r2SCAN on r2SCAN+rVV10 geometries gives a surface Ti atom (bonded to 7 Si, and to F and 2 C of the adsorbate; 0.2 Å above the adsorbate-free surface's top heavy atom) beside reacted hexafluorobutadiene (split into C4F3 (on Si and Ti) and 3 × F (on Ti)) on bare C54-TiSi2(001) (coverage 0.64 per nm²) (remark: the thin slab distorts; the surface is metastable, as it has a lower form; other products may be lower) a Bader effective charge of titanium in the ground state of 1.54 e and a Bader charge of Ti with the core hole (hole charge included) of 1.14 e.
ωB97M-V with measured sublimation enthalpies and rev-vdW-DF2's formation energy of the solid gives the reaction 2 MoOCl4(g) + 14/3 SiH3Cl(g) → MoSi2(s) + MoO2Cl2(g) + 8/3 SiCl4(g) + 7 H2(g) (remark: this method missed its lab check) a ΔH_rxn(298 K) of -8.06 eV.
DFT-r2SCAN predicts that Ca-doped polar orthorhombic ZrO2 (Pca2₁) with Ca on 3.12% of cation sites and charge-compensating vacancies on 1.56% of O sites (ε_biax = +1%, (111) film, one Zr31CaO63 SQS, monodomain, axes: 1 long, 3 along P (P = 0 in fluorite)) (remark: not checked against measurements) has a d33,f along the film normal of -1.62 pm/V.
PBE0-D3(BJ)//ωB97X-D3(BJ) predicts that the gas-phase dissociative electron attachment e⁻ + HNEt2 → NHEt⁻ + C2H5 (parent molecule: diethylamine) (remark: not checked against measurements) has a thermodynamic threshold (T = 0 K) of 2.90 eV.
DFT-r2SCAN predicts that the W-terminated WC-type WC(0001) / fcc Cu(111) junction (listed from the bottom up, matched at 3:4 surface cells, strained by up to 0.1%, each crystal's close-packed rows turned from the last one's by 30°) (remark: this method missed its lab check; an idealized interface) has a work of adhesion between WC (bottom) and Cu (top) of 3.44 J/m2.
DFT-PBEsol predicts that monoclinic (P21/c) ZrO2 with Y on 12.5% of the cation sites and Mo on 6.25% of the cation sites (stress-free, one quasi-random Zr26Y4Mo2O64 cell) (remark: not checked against measurements) has a one third of the trace of the optical dielectric tensor of 5.46.
LAK on r2SCAN geometries gives an O atom (bonded to 2 In and 1 Ga; 3.08 Å from the defect) at interstitial H (charge -1; as H on metal; nearest metals In at 1.9 Å, In at 2.0 Å, Ga at 3.2 Å, Ga at 3.3 Å and In at 3.3 Å) in amorphous 2:1:1 indium-gallium-zinc oxide (remark: such values missed their lab check; a learned potential made the glass; usually not the lowest form at this charge) a ¹⁷O NMR quadrupolar coupling parameter C_Q of 5.30 MHz.
LAK on r2SCAN geometries predicts that a Zn atom (neighbours O at 1.92, 1.95, 2.04 and 2.10 Å; nearest metal Zn at 2.86 Å; 4.84 Å from the defect) at an O vacancy (charge +1; the missing O was bonded to 1 Ga and 2 Zn; nearest metals Zn at 1.6 Å, Ga at 1.8 Å, Zn at 2.4 Å, Ga at 3.2 Å and Zn at 3.4 Å) in amorphous Ga-Zn oxide (Ga:Zn = 1:2) (remark: a learned potential made the glass; this form is never the stable one in HSE06) has a s contribution to the local spin moment in the PAW sphere of 0.001 electrons, a p-projected spin density integrated over the atomic PAW sphere of 0.003 electrons and a net spin of d character in the atom's projector augmented-wave sphere of 0.003 electrons.
r2SCAN+rVV10 predicts that the band of the antisymmetric C-H stretch of CH3 bonded to N (the lower in wavenumber of 2 such; 4 modes per cell) at the reacting site after the step Hf(NMe2)4 → Hf(NMe2)3* + NMe2* on adsorbate-free Ru(0001) (1.0 nm² per periodic cell) (remark: such values missed their lab check in r2SCAN+rVV10; the product may have lower forms) has a harmonic vibrational frequency (intensity-weighted average) of 2950 cm-1, an anharmonic wavenumber estimated from a Morse potential of 2812 cm-1 and a ν̃_harm with H replaced by ²H of 2181 cm-1.
DFT-r2SCAN predicts that an O atom (bonded to 1 Ga and 2 Zn; 3.45 Å from the defect) at an O vacancy (charge +2; the missing O was bonded to 1 Ga and 3 Zn; nearest metals Ga at 2.5 Å, Zn at 2.6 Å, Zn at 2.7 Å, Zn at 2.8 Å and Ga at 3.6 Å) in amorphous Ga-Zn oxide (Ga:Zn = 1:1) (remark: not checked against measurements; a learned potential made the glass; includes a lasting rearrangement of the glass; without the cell's charged background, about 0.2 eV higher per unit of positive charge; with the core hole its sign may differ) has an O 1s binding energy shift without final-state effects, relative to the O average in the defect-free film of -0.31 eV and an O 1s binding energy shift in the initial-state approximation, relative to the same atom without the defect of 0.16 eV.
HISS gives the +2 charge state of the peroxide created when holes self-trap in amorphous 1:1:4 In-Ga-Zn oxide (in a few-Å radius around a VBM O site, initial first shell: 4 Zn at 1.93, 1.98, 2.00, 2.04 Å) (remark: a learned potential made the glass; not checked against measurements, and a related check on crystals missed; a single hole may be bound too weakly; one site in one model; a lower form of another sort isn't counted) a correlation energy U including structural relaxation of -0.76 eV.
r2SCAN+rVV10 predicts that the band of the antisymmetric N-H stretch of weakly hydrogen-bonded NH2 bonded to Si (one mode per cell) at the reacting site after the step N-H* + SiMe2(NMe2)2 → N-SiMe(NMe2)2* + CH4 on β-Si3N4(0001) with 6.0 NH2 and 6.0 NH per nm² (1.5 nm² cell) (remark: such values missed their lab check in r2SCAN+rVV10; the product may have lower forms) has a ν̃_harm of 3583 cm-1 and a ν̃_harm with H replaced by ²H of 2639 cm-1.
harmonic transition-state theory on RPBE//rev-vdW-DF2 gives cyclo[CH2CH2CH2CH2CH2CH2CH2CH]* → cyclo[CH2CH2CH2CH2CH2CH2CHCH]* + H* on Rh(211) a log₁₀ of the forward rate constant kf (s⁻¹) at 200 °C of 12.5, a log₁₀ of the forward rate constant kf (s⁻¹) at 300 °C of 12.5, a log₁₀ of the forward rate constant kf (s⁻¹) at 400 °C of 12.6 and a log₁₀(k_−1/s⁻¹), reverse step, per site with θ = 1 for each reacting adsorbate, T = 300 °C of 4.5.
DFT-r2SCAN gives an oxygen substitutional on arsenic complexed with a silicon substitutional on aluminum in AlAs (charge +1, C3v symmetry, local vibrational mode: the 5th highest of 5, 2-fold degenerate, in a phonon gap) (remark: its lab check passed, but had no case like this) a harmonic ¹⁶O → ¹⁸O isotope shift for the defect O atom of -1.8 cm-1.
r2SCAN+rVV10 predicts that the reaction [C6H6N]* + HfCl4 → Cl* + [C6H6N]HfCl3 at a full inhibitor layer of aniline (bound by aniline + OH* → C6H6N* + H2O; 4.5 per nm²) on amorphous Al2O3 with 7.2 OH/nm² (in-plane cell area 1.11 nm²) (remark: not checked against measurements; one patch of a glass that a learned potential made; the slab has a lower form) has an overall reaction energy, separated reactants to separated products of 0.57 eV.
r2SCAN+rVV10//rev-vdW-DF2 predicts that AlH(CH3)2Cl on Al/Co-terminated CoAl(110) (remark: the same calculation in rev-vdW-DF2 missed its lab check; some starts fell apart, so it may be short-lived; the slab's lower magnetic state isn't used) has an E_f (vs. Al(s), CH4(g), HCl(g), H2(g)) of -2.06 eV.